Computed values

With DFT (r2SCAN), we obtain for Gd2Pt (Pnma) a total magnetic moment per atom of 5.1 μB/atom.